Simulation summary

According to binary-encounter-Bethe (BEB) theory on Hartree-Fock orbitals with an ωB97M-V threshold, gaseous Ge(O)Me2 (name: dimethyloxogermanium) (remark: not checked against measurements) has an electron-impact ionization rate coefficient (Maxwellian electrons, kT = 2 eV) of 2.5e-16 m³/s, an electron-impact ionization rate coefficient (Maxwellian electrons, kT = 3 eV) of 2e-15 m³/s, an electron-impact ionization rate coefficient (Maxwellian electrons, kT = 5 eV) of 1.3e-14 m³/s and an electron-impact ionization rate coefficient (Maxwellian electrons, kT = 10 eV) of 6.9e-14 m³/s.
According to binary-encounter-Bethe (BEB) theory on Hartree-Fock orbitals with an ωB97M-V threshold, gaseous IrOCl4 (name: tetrachlorooxoiridium) (remark: not checked against measurements; its ionization threshold is unsure; Hartree-Fock's electronic state may differ from DFT's) has an electron-impact ionization rate coefficient (Maxwellian electrons, kT = 2 eV) of 2.8e-16 m³/s, an electron-impact ionization rate coefficient (Maxwellian electrons, kT = 3 eV) of 2.7e-15 m³/s, an electron-impact ionization rate coefficient (Maxwellian electrons, kT = 5 eV) of 2e-14 m³/s and an electron-impact ionization rate coefficient (Maxwellian electrons, kT = 10 eV) of 1.1e-13 m³/s.
According to binary-encounter-Bethe (BEB) theory on Hartree-Fock orbitals with an ωB97M-V threshold, gaseous Mg(NHMe)2 (name: bis(methylamido)magnesium) (remark: not checked against measurements) has an electron-impact ionization rate coefficient (Maxwellian electrons, kT = 2 eV) of 8.9e-16 m³/s, an electron-impact ionization rate coefficient (Maxwellian electrons, kT = 3 eV) of 5.1e-15 m³/s, an electron-impact ionization rate coefficient (Maxwellian electrons, kT = 5 eV) of 2.5e-14 m³/s and an electron-impact ionization rate coefficient (Maxwellian electrons, kT = 10 eV) of 1.1e-13 m³/s.
At the binary-encounter-Bethe (BEB) theory on Hartree-Fock orbitals with an ωB97M-V threshold level, gaseous ZrO(OH) (name: hydroxooxozirconium) (remark: not checked against measurements; Hartree-Fock's electronic state may differ from DFT's) shows an electron-impact ionization rate coefficient (Maxwellian electrons, kT = 2 eV) of 9.7e-16 m³/s, an electron-impact ionization rate coefficient (Maxwellian electrons, kT = 3 eV) of 4.3e-15 m³/s, an electron-impact ionization rate coefficient (Maxwellian electrons, kT = 5 eV) of 1.8e-14 m³/s and an electron-impact ionization rate coefficient (Maxwellian electrons, kT = 10 eV) of 6.7e-14 m³/s.
According to binary-encounter-Bethe (BEB) theory on Hartree-Fock orbitals with an ωB97M-V threshold, gaseous C2H (name: ethynyl radical) (remark: not checked against measurements) has an electron-impact ionization rate coefficient (Maxwellian electrons, kT = 2 eV) of 7.1e-17 m³/s, an electron-impact ionization rate coefficient (Maxwellian electrons, kT = 3 eV) of 6.9e-16 m³/s, an electron-impact ionization rate coefficient (Maxwellian electrons, kT = 5 eV) of 4.9e-15 m³/s and an electron-impact ionization rate coefficient (Maxwellian electrons, kT = 10 eV) of 2.7e-14 m³/s.